Computed values

crystal  system  theory  remark  valence-band maximum relative to that of the wurtzite phase, aligned at the anions [eV]  conduction band minimum relative to that of the wurtzite phase, anion-aligned [eV]
rock salt ZnO with Se on 4.17% of the anion sites  Zn48O46Se2 cell at its equilibrium lattice parameters  HSE06 on r2SCAN+rVV10 geometries  not checked against measurements  0.11  0.18
zincblende AlN with 2.08% of the cations replaced by Hf and 2.08% of the anions by C  cell and ions relaxed to zero stress, single Al47HfCN47 SQS cell  HSE06 on r2SCAN+rVV10 geometries  not checked against measurements  0.11  -1.27
layered hexagonal phase of GaN containing beryllium at 4.17% and silicon at 4.17% of the cation sites, constrained to stay flat  cell and ions relaxed to zero stress, single Ga44Be2Si2N48 SQS cell  HSE06 on r2SCAN+rVV10 geometries  not checked against measurements  0.47  -0.05
layered hexagonal phase of AlN containing indium at 12.5% and gadolinium at 12.5% of the cation sites, constrained to stay flat  cell and ions relaxed to zero stress, single Al36In6Gd6N48 SQS cell  HSE06 on r2SCAN+rVV10 geometries  not checked against measurements; 4f levels left out  0.97  0.17